Computed values

When SrNiSnPb2 in I4mm is calculated with OFR2 (remark: doubtful: it includes the strain energy of another functional's geometry), the mixing enthalpy with respect to I4mm SrNiPb3 and I4mm SrNiSn3 is 5.503 meV atom⁻¹.